Simulation summary

Within r2SCAN, a neutral missing niobium atom (v(Nb)) in hexagonal TaNbN2 (space group P-6m2, hexagonal) (36-atom simulation cell, with respect to the elemental phases) (remark: doubtful: it includes the strain energy of another functional's geometry) is found to have a formation energy of 3.5 eV.

Within PBE, a neutral missing phosphorus atom (v(P)) (site 1 of 2) in rhombohedral In4P2AsSb (space group R3m, rhombohedral) (32-atom simulation cell, with respect to the elemental phases) is found to have a formation energy of 1.6 eV.

Within SevenNet-0 (machine-learned potential), neutral interstitial hafnium (Hf(i)) in trigonal HfTe2 (space group P-3m1, trigonal) (Te-rich chemical potentials, 27 atoms per supercell, biaxial ε∥ = +1.2% in (0001)) (remark: doubtful: it includes the strain energy of another functional's geometry) is found to have a formation energy of 2.1 eV.

Within r2SCAN+D3(BJ), neutral interstitial tantalum (Ta(i)) in monoclinic PdTaNbS6 (space group Cm, monoclinic) (27-atom simulation cell, with respect to the elemental phases) is found to have a formation energy of -0.6 eV.

Within SevenNet-l3i5 (machine-learned potential), a neutral missing lutetium atom (v(Lu)) (6-fold site) in monoclinic GaLuO3 (space group Cm, monoclinic) (30-atom simulation cell, with respect to the elemental phases) is found to have a formation energy of 11.1 eV.

Within PBEsol, a neutral missing aluminum atom (v(Al)) (site 1 of 3) in monoclinic In2Al3As5 (space group Cm, monoclinic) (30-atom simulation cell, with respect to the elemental phases) (remark: doubtful) is found to have a formation energy of 3.0 eV.

Neutral hafnium on the tungsten site (Hf(W)) (site 3 of 3) in trigonal HfW3Al2C2 (space group P3m1, trigonal) (32-atom simulation cell, with respect to the elemental phases) was studied in LDA, where its formation energy equals -1.6 eV.

Within AM05, a neutral Zn-on-In antisite in ScZnInO4 (space group R3m) (28-atom cell, from the pure elements) (remark: doubtful: it includes the strain energy of another functional's geometry) is found to have a formation energy of 2.5 eV.

A neutral lithium interstitial (Li(i)) in cubic ZnCd3Te4 (space group P-43m, cubic) (32-atom simulation cell, with respect to the elemental phases) was studied in LDA (remark: doubtful), where its formation energy equals -0.1 eV.

Neutral yttrium on the scandium site (Y(Sc)) (site 2 of 3) in tetragonal YSc2N3 (space group P4/mmm, tetragonal) (48-atom simulation cell, with respect to the elemental phases) was studied in SevenNet-l3i5 (machine-learned potential), where its formation energy equals 0.5 eV.

A neutral La vacancy (8-fold site) in La5Sb3 (space group P63/mcm) (32-atom cell, Sb-rich) was studied in PBE, where its formation energy equals -0.3 eV.

A neutral missing selenium atom (v(Se)) in rock-salt BaSe (space group Fm-3m, cubic) (barium-rich, 32 atoms/cell) was studied in MACE-MPA-0+D3(BJ) (machine-learned potential), where its formation energy equals 0.1 eV.